Computed values

Al2BP3 (I-4m2), +6.75% shear strain between [001] and [110] / r²SCANh / calculated minimum direct energy gap: 1.774 eV
Ca2Pb3Bi2O2 (P-4m2) / vdW-DF3-opt2 / volume: 26.0 Å^3/atom